First-principles data

Task: estimate the r2SCAN+D3(BJ) result for the (100) face of Li2Mg [Cmcm] (12.2 Å film).
Answer: E_vac − EF 3.45 eV

Task: estimate the GGA-PBE result for the (001) face of GeNiRuSi [P21] (14.1 Å film).
Answer: E_vac − EF 4.49 eV

Task: estimate the GGA-PBEsol result for the (11-20) face of AlTi [P-6m2] (5.8 Å film).
Answer: E_vac − EF 3.10 eV

Task: estimate the GGA-PBE result for the (101) face of HfO4W [P4/mmm] (8.6 Å film).
Answer: E_vac − EF 3.82 eV

Q: What does r²SCAN give for the (0001) surface of Cu3Sn [P63/mmc] (4.3 Å film)?
A: The E_vac − EF is 4.44 eV.

Q: What does rVV10 give for the (100) face of FeB-type HfSi [Pnma] (3.5 Å film)?
A: The E_vac − EF is 3.51 eV.

Q: What does r²SCAN give for the (10-10) face of sederholmite (NiSe) (12.7 Å film)?
A: The E_vac − EF is 5.21 eV.

Q: What does GGA-PBE give for the (100) face of FeNiPt [Imm2] (5.4 Å film)?
A: The E_vac − EF is 4.57 eV.

Task: estimate the GGA-PBE result for the (010) face of MnP-type GePt (5.6 Å film).
Answer: E_vac − EF 4.67 eV

Task: estimate the revPBE result for a film, in (10-10) orientation, of PtSb (about 11 Å thick, with Sn for the outermost Sb).
Answer: E_vac − EF 4.04 eV

Q: What does revPBE+D3(BJ) give for a film, in (010) orientation, of Ga3Sn (about 8 Å thick (on the ordered crystal's own axes))?
A: The E_vac − EF is 4.14 eV.

Q: What does revPBE give for the (11-20) face of hexagonal MoP (9.6 Å film)?
A: The E_vac − EF is 4.52 eV.

Q: What does GGA-PBE give for a (110) film of CeS (about 10 Å thick, with Mn for the outermost Ce) (remark: doubtful)?
A: The E_vac − EF is 4.43 eV.

Q: What does GGA-PBEsol give for the (111) face of body-centered cubic Nb (13.2 Å film)?
A: The E_vac − EF is 3.89 eV.
Measurements on it find a work function of 3.88 eV (bcc, single crystal, (111) face, thermionic emission).

Q: What does GGA-PBE give for the (11-20) face of WC-type CMo (8.8 Å film)?
A: The E_vac − EF is 4.27 eV.
In the lab, CMo (phase not stated) shows a work function of 3.8 eV.

Q: What does GGA-PBE give for the (111) face of Al3Cu [Pm-3m] (11.2 Å film)?
A: The E_vac − EF is 3.94 eV.

Q: What does GGA-PBE give for the (010) face of güggenite (Cu2MgO3) (14.3 Å film)?
A: The E_vac − EF is 5.47 eV.

Q: What does GGA-PBEsol give for the (100) face of HfNTi [Pmn21] (6.2 Å film)?
A: The E_vac − EF is 3.29 eV.

Task: estimate the r²SCAN result for a film, in (001) orientation, of CNb (about 9 Å thick).
Answer: E_vac − EF 3.52 eV

Task: estimate the LDA result for a neutral Sb vacancy in a sheet of CdSbSe3 (30-atom cell).
Answer: E_vac − EF 5.79 eV

Q: What does PBE+D3(BJ) give for a 2D form of HfSTe [P3m1] (3 layers) (remark: doubtful)?
A: The E_vac − EF is 4.63 eV.

Task: estimate the r²SCAN result for the (10-10) surface of NbReSi [P-62m] (17.8 Å film).
Answer: E_vac − EF 4.50 eV

Q: What does GGA-PBEsol give for a film, in (001) orientation, of Ag2Mg (about 10 Å thick ({0001} on the underlying hexagonal axes))?
A: The E_vac − EF is 4.23 eV.

Task: estimate the GGA-PBEsol result for the (100) face of MnO4V [Cmmm] (12.6 Å film).
Answer: E_vac − EF 6.27 eV

Q: What does GGA-PBEsol give for the (101) surface of Zr2Si [I4/mcm] (10.3 Å film)?
A: The E_vac − EF is 3.39 eV.

Q: What does vdW-DF-C09 give for a 2D form of Br2LaZr [R3m] (1 layer) (remark: doubtful)?
A: The E_vac − EF is 4.24 eV.

Task: estimate the GGA-PBEsol result for the (11-20) surface of HfZrCN [R3m] (9.7 Å film).
Answer: E_vac − EF 3.26 eV

Task: estimate the GGA-PBE result for the (110) face of MoNi4 [I4/m] (8.1 Å film).
Answer: E_vac − EF 4.57 eV

Task: estimate the GGA-PBE result for a 2D form of AsFe2I (remark: doubtful).
Answer: E_vac − EF 5.18 eV

Q: What does GGA-PBEsol give for the (10-10) surface of hcp Cd [P63/mmc] (12.7 Å film)?
A: The E_vac − EF is 4.10 eV.
Measurements on Cd (A3, P63/mmc) find a work function of 4.1 eV.

Task: estimate the LDA result for an Al-on-Ge substitution in a sheet of GeSSe3Sn (16.7% Al) (remark: doubtful).
Answer: E_vac − EF 6.13 eV

Task: estimate the r²SCAN result for the (001) surface of SrRuO3 [Pnma] (11.1 Å film).
Answer: E_vac − EF 4.56 eV
Experiment gives SrRuO3 (perovskite, Pnma) a work function of 5.2 eV.